Calculated properties

r2SCAN-L run on HgZnS2 (space group Pmn21) finished: volume per atom = 22.8 Å3/atom
PET-MAD-S 1.6 (machine-learned potential) run on Al2 Cu3 Y1 (space group Cmmm) finished: volume per atom = 15.7 Å3/atom
rev-vdW-DF2 run on N1 Sn1 Y2 (space group R-3m) finished: volume per atom = 20.9 Å3/atom
GGA-PBEsol run on Ru2Pt3Ag (space group P4/mmm) finished: volume per atom = 14.7 Å3/atom
r2SCAN-L run on Ag4Cu4Bi3Sb (space group P-43m) finished: volume per atom = 21.0 Å3/atom
PET-OMat-S (machine-learned potential) run on Se3 Sn4 Te1 (space group R-3m), +0.75% (0001) biaxial strain finished: volume per atom = 29.1 Å3/atom
PET-MAD-S 1.6 (machine-learned potential) run on As3 In5 Sb2 (space group Imm2) finished: volume per atom = 30.9 Å3/atom
SevenNet-0 (machine-learned potential) run on F7 In1 Lu2 (space group Cmmm) finished: volume per atom = 16.6 Å3/atom
PET-OMat-S+D3(BJ) (machine-learned potential) run on Al2 Be2 N3 P3 Si2 (space group P1) finished: volume per atom = 12.5 Å3/atom
r²SCAN run on MgZn4Se2Te3 (space group R3m) finished: volume per atom = 27.1 Å3/atom
PET-OMat-S (machine-learned potential) run on Pd2 Sc1 (space group Fddd) finished: volume per atom = 16.9 Å3/atom
MACE-MPA-0 (machine-learned potential) run on Hf2Rh6C (space group Fm-3m) finished: volume per atom = 14.4 Å3/atom